{"formula": "orthorhombic AgCd2AlTe4", "sg": "Pmm2, no. 25", "case": "Br substituting for Te (next to 1 Ag, 1 Al and 2 Cd), on 1 of 16 sublattice sites", "xc": "r2SCAN+D3(BJ)-ATM", "density of states within about 0.4 eV of the Fermi level [states/eV per atom]": 0.086}
{"formula": "titanium ditelluride", "case": "Sb substituting for Ti in a sheet, 14.3% Sb-doped", "xc": "LDA", "density of states within about 0.4 eV of the Fermi level [states/eV per atom]": 0.407}
{"formula": "rhombohedral SnSb2Se2Te2", "sg": "R-3m, no. 166", "case": "Ga substituting for Sn, on 1 of 4 sublattice sites", "xc": "r2SCAN", "density of states within about 0.4 eV of the Fermi level [states/eV per atom]": 0.452}
{"formula": "orthorhombic NbWMo2S8", "sg": "Pmm2, no. 25", "xc": "r2SCAN+D3(BJ)", "remark": "doubtful", "density of states within about 0.4 eV of the Fermi level [states/eV per atom]": 0.252}
{"formula": "TiZrGe2Si2", "sg": "F222", "xc": "PBEsol", "density of states within about 0.4 eV of the Fermi level [states/eV per atom]": 0.359}
{"formula": "rhombohedral AgZn", "sg": "R-3m, no. 166", "xc": "PBEsol", "density of states within about 0.4 eV of the Fermi level [states/eV per atom]": 0.275}
{"formula": "NaCl-type tin antimonide", "case": "neutral Sb on the Sn site, 32-atom host supercell", "xc": "r2SCAN", "density of states within about 0.4 eV of the Fermi level [states/eV per atom]": 0.427}
{"formula": "trigonal MoRu2Ir2Al4", "sg": "P3m1, no. 156", "case": "neutral Ru on the Ir site (next to 7 Al and 1 Ru), 36-atom host supercell", "xc": "rev-vdW-DF2", "density of states within about 0.4 eV of the Fermi level [states/eV per atom]": 0.740}
{"formula": "ZrRuP", "sg": "P31m", "case": "neutral P-on-Ru antisite, 27-atom cell", "xc": "r2SCAN", "density of states within about 0.4 eV of the Fermi level [states/eV per atom]": 0.443}
{"formula": "tetragonal KCu4S3", "sg": "P4/mmm, no. 123", "case": "C substituting for S (4-fold site), on 1 of 12 sublattice sites", "xc": "LDA", "density of states within about 0.4 eV of the Fermi level [states/eV per atom]": 0.446}
{"formula": "monoclinic WReS3Te", "sg": "P21/m, no. 11", "case": "Cl substituting for S (site 3 of 3), on 1 of 12 sublattice sites", "xc": "PBEsol", "density of states within about 0.4 eV of the Fermi level [states/eV per atom]": 0.378}
{"formula": "Ga2Al3", "sg": "C2/m", "case": "Li substituting for Ga, 1 in 12", "xc": "r2SCAN+D3(BJ)-ATM", "remark": "doubtful", "density of states within about 0.4 eV of the Fermi level [states/eV per atom]": 0.343}
{"formula": "cubic Laves phase Be2Cu", "case": "Ni substituting for Cu, on 1 of 8 sublattice sites", "xc": "revPBE", "density of states within about 0.4 eV of the Fermi level [states/eV per atom]": 0.189}
{"formula": "tetragonal WGeSi", "sg": "I4mm, no. 107", "case": "Mo substituting for W, on 1 of 9 sublattice sites", "xc": "PBEsol", "density of states within about 0.4 eV of the Fermi level [states/eV per atom]": 0.196}
{"formula": "A15 Nb3Ga", "sg": "Pm-3n, no. 223", "case": "Si substituting for Ga, on 1 of 8 sublattice sites", "xc": "rev-vdW-DF2", "density of states within about 0.4 eV of the Fermi level [states/eV per atom]": 1.228}
{"formula": "trigonal TaW2MoN4", "sg": "P3m1, no. 156", "case": "neutral vacant Ta site, 32-atom host supercell", "xc": "PBEsol", "density of states within about 0.4 eV of the Fermi level [states/eV per atom]": 0.492}